First-principles data

formula	case	method	effective number of nearest neighbors of Er	mean bond length of erbium atoms [Å]	effective number of nearest neighbors of Hf	mean bond length of hafnium atoms [Å]	effective number of nearest neighbors of O	mean bond length of oxygen atoms [Å]
polar orthorhombic (Pca21) HfO2 with Er on 6.25% of the cation sites and compensating vacancies on 1.56% of the O sites	clamped to the polar phase's (111) plane at 0% biaxial strain, in its own lowest orientation, one quasi-random Hf30Er2O63 cell	r²SCAN+rVV10	6.4	2.245	6.7	2.129	3.4	2.133